We ran hybrid DFT (HSE06) on Mg substituting for Ga (Mg_Ga) in AlGaO3 (R32, no. 155) (remark: further charges may be stable) and found that its transition level above valence band (+1/0) is 0.64 eV, its transition level below conduction band (+1/0) is 5.39 eV, its transition level above valence band (0/-1) is 0.65 eV and its transition level below conduction band (0/-1) is 5.39 eV.
When Ti substituting for Ga (Ti_Ga) in wurtzite GaN is calculated with r2SCAN with HSE06 band edges (remark: further charges may be stable), the transition level above valence band (+1/0) is 2.91 eV and the transition level below conduction band (+1/0) is 0.29 eV.
We ran r2SCAN+rVV10 with HSE06 band edges on the S self-interstitial (S_i) in Cd3SSe2 (Cc, no. 9) and found that its transition level above valence band (+1/0) is 0.40 eV and its transition level below conduction band (+1/0) is 1.29 eV.
When C on As's site in BeGeAs2 (I-42d) is calculated with hybrid DFT (HSE06), the transition level above valence band (0/-1) is 0.04 eV and the transition level below conduction band (0/-1) is 1.26 eV.
When S vacancy in Ba2ZrS4 (I4/mmm) (site 4e at 0 0 0.16) is calculated with hybrid DFT (HSE06) (remark: further charges may be stable; The perfect crystal gains by a distortion that a defect or a carrier set off in another calculation, so it is probably unstable at 0 K, and these numbers are for the undistorted form), the transition level above valence band (+2/+1) is 1.34 eV, the transition level below conduction band (+2/+1) is 0.01 eV, the transition level above valence band (+1/0) is 1.36 eV and the transition level below conduction band (+1/0) is 0.00 eV.
When C substituting for N (C_N) in N12OP6Zn4 (I-43m, no. 217) is calculated with hybrid DFT (HSE06), the transition level above valence band (+1/0) is 0.32 eV, the transition level below conduction band (+1/0) is 4.31 eV, the transition level above valence band (0/-1) is 2.36 eV and the transition level below conduction band (0/-1) is 2.28 eV.
We ran DFT (r2SCAN) on N on O's site next to S on O's site in monoclinic HfO2 (P21/c) (remark: N_O–S_O(+5) may not be converged; the host may rearrange around N_O–S_O(+3); a level of N_O–S_O may be missing) and found that its transition level above valence band (+5/+3) is 0.69 eV.
When Mg on Cu's site in Cu2CdGeTeS3 (Cm) is calculated with r2SCAN with HSE06 band edges, the transition level above valence band (+1/0) is 1.19 eV and the transition level below conduction band (+1/0) is 0.01 eV.
When vanadium substituting for Sr in Ba3O4Sr (Cmmm, no. 65) is calculated with hybrid DFT (HSE06) (remark: further charges may be stable), the transition level above valence band (+3/+2) is 1.76 eV, the transition level below conduction band (+3/+2) is 1.64 eV, the transition level above valence band (+2/0) is 2.78 eV and the transition level below conduction band (+2/0) is 0.62 eV.
When a Zr antisite on the Sr site (Zr_Sr) in orthorhombic O3SrZr (Pnma, no. 62) is calculated with r2SCAN with HSE06 band edges (remark: further charges may be stable), the transition level above valence band (+2/+1) is 4.74 eV and the transition level below conduction band (+2/+1) is 0.57 eV.
We ran DD-RSH-CAM on a H interstitial defect (H_i) in Mg2O3Zn (Cmc21, no. 36) and found that its transition level above valence band (+1/-1) is 5.39 eV and its transition level below conduction band (+1/-1) is 0.90 eV.
We ran r2SCAN with HSE06 band edges on the Sn self-interstitial (Sn_i) in CN2OSn2 (Pccn, no. 56) (remark: further charges may be stable) and found that its transition level above valence band (+2/0) is 0.59 eV, its transition level below conduction band (+2/0) is 1.41 eV, its transition level above valence band (0/-2) is 1.64 eV and its transition level below conduction band (0/-2) is 0.36 eV.